DFT results

With PBEsol, we obtain for NaAsSe2 (R-3m) (remark: doubtful) a direction-averaged hole mass mh (harmonic mean) of 0.561 m_0.
With HSE06, we obtain for monoclinic Cs3KAu2AsP (Pm) a direction-averaged hole mass mh (harmonic mean) of 1.263 m_0 and a ΔH_mix relative to Cs3KAu2P2 (Pm) and Cs3KAu2As2 (Pm) of 2.709 meV atom⁻¹.
Calculations on trigonal Ga5BN6 (P3m1) with PBEsol yield a direction-averaged hole mass mh (harmonic mean) of 0.495 m_0, an arithmetic mean of the Voigt and Reuss shear moduli of 42.47 GPa, a VRH-averaged elastic modulus E of 119.1 GPa, an elastic stiffness coefficient c11 of 248.6 GPa and an elastic stiffness coefficient c12 of 236.6 GPa.
Calculations on tetragonal ScAuF4 (P4/mmm) with r2SCAN+D3(BJ)-ATM (remark: doubtful) yield a direction-averaged hole mass mh (harmonic mean) of 2.405 m_0.
Calculations on In4AlP5 (Imm2) with LDA yield a direction-averaged hole mass mh (harmonic mean) of 0.176 m_0.
With r2SCAN, we obtain for monoclinic MgZnCd2Te2Se2 (Cm) a direction-averaged hole mass mh (harmonic mean) of 0.297 m_0, a highest zone-center phonon frequency of the computed cell of 294.5 cm⁻¹ and a ΔH_mix relative to MgZnCd2Te4 (Cm) and MgZnCd2Se4 (Cm) of 29.88 meV atom⁻¹.
With HSE06, we obtain for tetragonal CaBeF4 (I4_1/a) (remark: doubtful) a direction-averaged hole mass mh (harmonic mean) of 5.520 m_0.
Calculations on cubic TiIrBi (F-43m) with PBEsol yield a direction-averaged hole mass mh (harmonic mean) of 0.378 m_0, an arithmetic mean of the Voigt and Reuss shear moduli of 49.42 GPa, a VRH-averaged elastic modulus E of 133.8 GPa, an elastic stiffness coefficient c11 of 221.2 GPa, an elastic stiffness coefficient c12 of 117.7 GPa and an elastic stiffness coefficient c44 of 47.92 GPa.
With BEEF-vdW, we obtain for tetragonal Ga2GeS (I-42d) (remark: doubtful: the gap is so narrow that the bands may be inverted) a direction-averaged hole mass mh (harmonic mean) of 0.068 m_0.
Calculations on rhombohedral SrIn2P2 (R-3m) with TASK yield a direction-averaged hole mass mh (harmonic mean) of 0.211 m_0.
Calculations on Ra4SrO5 (I4/m) with TPSS yield a direction-averaged hole mass mh (harmonic mean) of 0.926 m_0.
Calculations on trigonal Na2Ta2SeS3 (P3m1) with PBEsol yield a direction-averaged hole mass mh (harmonic mean) of 0.641 m_0, an arithmetic mean of the Voigt and Reuss shear moduli of 52.36 GPa, a VRH-averaged elastic modulus E of 129.5 GPa, an elastic stiffness coefficient c11 of 175.2 GPa and an elastic stiffness coefficient c12 of 47.92 GPa.
With r2SCAN, we obtain for monoclinic PbCd2SeS2 (Cm) a direction-averaged hole mass mh (harmonic mean) of 1.231 m_0 and a highest zone-center phonon frequency of the computed cell of 286.1 cm⁻¹.
Calculations on monoclinic ScInTe3 (P2_1/m) with PBEsol yield a direction-averaged hole mass mh (harmonic mean) of 0.271 m_0, an arithmetic mean of the Voigt and Reuss shear moduli of 12.42 GPa, a VRH-averaged elastic modulus E of 32.24 GPa, a polycrystalline Poisson's ratio ν (Hill average) of 0.298 and a polycrystalline longitudinal sound velocity of 2.792 km/s.
With r2SCAN+D3(BJ), we obtain for cubic RaSrMgMoO6 (F-43m) (remark: doubtful) a direction-averaged hole mass mh (harmonic mean) of 1.677 m_0.
Calculations on cubic Ag2NaIrH6 (Fm-3m) with AK13 (remark: doubtful) yield a direction-averaged hole mass mh (harmonic mean) of 3.721 m_0.
With rMS-RPBEl, we obtain for rhombohedral Ra4BiP3H4 (R3m) a direction-averaged hole mass mh (harmonic mean) of 0.287 m_0.
Calculations on monoclinic RbCs4F5 (C2/m) with r2SCAN+rVV10 (remark: doubtful) yield a direction-averaged hole mass mh (harmonic mean) of 2.225 m_0.
With r2SCAN, we obtain for orthorhombic In2BAl2Sb5 (Imm2) (remark: doubtful: the gap is so narrow that the bands may be inverted) a direction-averaged hole mass mh (harmonic mean) of 0.069 m_0.
Calculations on trigonal HfTi2GeC4 (P3m1) with r2SCAN yield a direction-averaged hole mass mh (harmonic mean) of 2.091 m_0.
Calculations on hexagonal Sr2CuAgP2 (P-6m2) with r2SCAN (remark: doubtful: the gap is so narrow that the bands may be inverted) yield a direction-averaged hole mass mh (harmonic mean) of 0.139 m_0.
Calculations on rhombohedral B6P (R-3m) (pressurized to 10 GPa) with PBEsol yield a direction-averaged hole mass mh (harmonic mean) of 0.728 m_0.
Calculations on monoclinic ZrTi2S3H3Br3 (Cm) with mTASK yield a direction-averaged hole mass mh (harmonic mean) of 1.006 m_0.
With TASK, we obtain for monoclinic ZnHg3TeSe3 (Cm) a direction-averaged hole mass mh (harmonic mean) of 0.117 m_0.
Calculations on tetragonal BeZnGe2As4 (I-4) with WC yield a direction-averaged hole mass mh (harmonic mean) of 0.114 m_0.
Calculations on Mg2CdTeSe2 (Cc) with r2SCAN (remark: doubtful) yield a direction-averaged hole mass mh (harmonic mean) of 0.472 m_0.
Calculations on Ba4N2BrI (R-3m) with LDA yield a direction-averaged hole mass mh (harmonic mean) of 1.193 m_0.
With LDA, we obtain for orthorhombic BiMoN3 (Pmc2_1) a direction-averaged hole mass mh (harmonic mean) of 0.463 m_0.
With optB88-vdW, we obtain for orthorhombic Pb4Se2STe (Cmmm) (remark: doubtful) a direction-averaged hole mass mh (harmonic mean) of 0.127 m_0.
With vdW-DF2, we obtain for monoclinic Ba2SiGeO6 (P2_1) a direction-averaged hole mass mh (harmonic mean) of 5.402 m_0.
Calculations on trigonal MgCd2S3 (P3m1) ((0001) in-plane biaxial strain of +3.6%, no out-of-plane cell relaxation) with PBEsol yield a direction-averaged hole mass mh (harmonic mean) of 0.460 m_0 and an average in-plane stress (tensile positive) of 4.333 GPa.
Calculations on orthorhombic ScIn2N3 (Imm2) with mTASK yield a direction-averaged hole mass mh (harmonic mean) of 1.005 m_0.